Calculations on Cu2GeTe3 in Cm, #8 with HSE12s yield a density of states within about 0.4 eV of the Fermi level of 0.097 states/eV per atom.
Calculations on Mo substituting for W (15-fold site) in W3FeB3 in Cmcm (1 in 18) with r2SCAN meta-GGA yield a lattice constant a of 3.158 Å, a lattice constant b of 8.450 Å, a lattice constant c of 10.74 Å, a mean distance from the doped site to its 15 nearest neighbours of 2.607 Å and a change in volume per atom of -0.019 %.
Calculations on the (010) surface of Sr2ZnNAs in P21/m (6.0 Å film) with N12-SX yield an electron affinity of 2.3 eV.
With SevenNet-0 (machine-learned potential), we obtain for the (100) surface of Pb3SSeTe in C2/m, #12 (19.5 Å slab) a surface energy of 0.2 J/m².
With DFT (PBEsol), we obtain for CaCoNiGe2 in I-4m2, #119 a formation energy of -0.5 eV per atom.
Calculations on the (100) surface of Cu2Zn3 in Fdd2 (8.7 Å film) with BEEF-vdW yield a work function of 4.7 eV.
Calculations on the (010) surface of Ta11W in Cmmm, #65 (20.8 Å slab) with r2SCAN+SOC (remark: doubtful: it includes the strain energy of another functional's geometry) yield a surface energy of 2.6 J/m².
Calculations on Cs2Ge3Te5 in C2/m, #12 with PET-OMat-S+D3(BJ) (machine-learned potential) yield a lowest optical phonon at the zone centre (negative if imaginary) of 22.40 cm⁻¹.
With HISS, we obtain for a neutral Si vacancy (next to 6 Si, 2 Ti, 2 V and 2 Zr) in ZrTiV2Si8 in P1 (36-atom cell) a density of states within about 0.4 eV of the Fermi level of 0.262 states/eV per atom.
Calculations on the (100) surface of Li2BaSiTe4 in I-42m, #121 (11.2 Å slab) with HSE06 hybrid DFT yield a calculated smallest direct gap of 1.992 eV.
Calculations on a neutral Ta vacancy in Ti2TaB6 in P-31m (54-atom cell) with r2SCAN+SOC yield a density of states within about 0.4 eV of the Fermi level of 0.162 states/eV per atom.
Calculations on Cu2MoBr6 in R-3, #148 with HSE06+D3(BJ) yield a largest spin moment on one atom of 1.752 μB.
Calculations on CsAgRuBr3Cl3 in P1 with TASK yield a largest spin moment on one atom of 1.366 μB.
Calculations on Cl substituting for O (site 2 of 5) in K2MgH4Cr2O10 in P-1 (1 in 20) with r2SCAN meta-GGA yield a calculated gap between filled and empty levels of 0.814 eV.
Calculations on Cl at the O position (Cl_O) (site 2 of 4) in monoclinic LaPO4 (substitution level 1/16) with HSE06 hybrid DFT yield a lattice constant a of 6.488 Å, a lattice constant c of 8.196 Å and a change in volume per atom of 12.48 %.
Calculations on a neutral Sr monovacancy (V_Sr) in Sr6Ga5N in R-3c, #167 (24-atom supercell) with DFT-LDA yield a density of states within about 0.4 eV of the Fermi level of 0.381 states/eV per atom.